* CeTh₂N₄ [Pbam]: r2SCAN shifted to the HSE06 gap refractive index at 589 nm (along a) 3.21, refractive index at 589 nm (along b) 3.09, refractive index at 589 nm (along c) 3.10
* bismuth silicon oxide [I23]: r2SCAN electrons per atom (filled shells, O 2p) 5.0, band centre from the valence band top (filled shells, O 2p) -2.42 eV
* CrCo₂GaC [P4/mmm]: r2SCAN mean Bader basin volume (Cr) 9.8 Å³, mean Bader basin volume (Co) 11.0 Å³, mean Bader basin volume (Ga) 14.0 Å³, mean Bader basin volume (C) 8.4 Å³
* La₂EuPt₃Pb₃ [Amm2]: r2SCAN nearest neighbours (Pt–Pb) 2.88 Å, nearest neighbours (La–Pt) 3.12 Å, nearest neighbours (Eu–Pt) 3.22 Å